Simulation summary

crystal	symmetry	case	theory	remark	result
tetragonal AgPt6Fe	No. 139	-	EAM (force field)	-	elastic Debye temperature 275.2 K
trigonal Pt2RhAg5	No. 156	using the Fe5RhPt2 cell parameters	r2SCAN	-	mean distance to the nearest neighbour 2.656 Å; mean distance from the Ag site to its 12 nearest neighbours 2.670 Å
trigonal Cu4Co3Ti3	No. 156	-	PBEsol+DMFT	-	calculated band gap 0.00 eV
monoclinic Pt2Co5	No. 12	-	PBEsol	-	density of states within about 0.2 eV of the Fermi level 1.014 states/eV per atom; spin polarisation near the Fermi level -68.44 %; largest spin moment on one atom 1.773 μB
tetragonal AuNi4Pt5	No. 123	-	PET-OMat-S (machine-learned potential)	without LO-TO splitting	highest zone-center phonon frequency 235 cm-1
orthorhombic BiBa3As4	No. 71	+2.25% strain along [001], no Poisson relaxation	optB88-vdW	doubtful	density of states within about 0.2 eV of the Fermi level 0.385 states/eV per atom
trigonal ZnPbSeTe	No. 156	using the PbCdSeTe cell parameters	r2SCAN	-	mean distance to the nearest neighbour 2.772 Å; mean distance from the Zn site to its 4 nearest neighbours 2.659 Å
rhombohedral GaLa2Te	No. 166	-	N12	-	calculated band gap 0.00 eV
In2NP	P3m1	P3m1 order with 12% unlike pairs	vdW-DF3-opt2	doubtful: it includes the strain energy of another functional's geometry	formation energy 0.03 eV/atom
trigonal RhCoNaF6	No. 149	-	PBEsol	-	net magnetic moment 0.33 μB/atom
hexagonal Al2Au3Sr	No. 191	-	PBEsol	-	calculated band gap 0.00 eV
orthorhombic IrMnHf	No. 74	-	PBEsol	-	density of states within about 0.2 eV of the Fermi level 0.894 states/eV per atom; largest spin moment on one atom 2.106 μB
orthorhombic Ga2In2LuN5	No. 71	-	HSE06	-	calculated smallest direct gap 1.742 eV
AgCu2BiF8	I-4	-2.4% uniaxial strain along [110]	PBEsol	-	volume 13.2 Å³/atom
rhombohedral CaSiF6	No. 148	-	PBEsol	doubtful: the pseudopotential, basis or grid may have caused an error	volume 14.0 Å³/atom
tetragonal CoGe2	No. 139	-	PBEsol	-	bulk modulus 136 GPa